Computed values

An In atom (bonded to 4 O at 2.00 to 2.14 Å) in amorphous In-Ga oxide (In:Ga = 1:1) (defect-free, quenched sample 4) was studied in HSE06 on r2SCAN geometries (remark: such values missed their lab check, which had only other elements; a learned potential made the glass; the sign means little, as η is near 1), where its quadrupole coupling C_Q of ¹¹⁵In equals -342 MHz.
EtI adsorbed on bare RuO2(110) (0.85 intact molecules per nm²) was studied in r2SCAN+rVV10 (remark: this method missed its lab check; the slab's magnetism is unchecked; the slab's magnetism is probably much exaggerated), where its adsorption energy (negative if bound) equals -1.42 eV.
Within r2SCAN+rVV10, rutile-type TiO<sub>2</sub> with 2 substitutional Ga on the Ti sublattice and 1 vacancy on the O sublattice per 8-formula-unit cell (lowest-energy configuration found, (110) film under -2% biaxial strain, space group Cm) (remark: not checked against measurements; for one orientation of the dopants) is found to have a mean bond length of Ga of 1.896 Å, a shortest bond of Ga of 1.857 Å, an effective coordination number of Ga of 5, a largest displacement of Ga from its ideal site of 0.38 Å, a mean bond length of Ti of 1.918 Å and a shortest bond of Ti of 1.727 Å.
the aqueous cleavage of the Si-O bond of Si(CH3)3-OSi(OH)3 (a cluster model of a silylated oxide or low-k film) by water (helped by F⁻) (3 further explicit waters, etchant at 1 mol/L, direct path with no adduct) was studied in PBE0-D3(BJ)/SMD//B3LYP-D4 (remark: this method missed its lab check; the change with temperature is unreliable), where its log10 of the Eyring rate per bond in s⁻¹ (80 °C, 1 mol/L of etchant) equals -5.9.